First-principles data

## Sr2ScNbO6 in P4/mcc, no. 124
HSE results
relative energy E_rel (reference: I4/m ordering): 23.43 meV atom⁻¹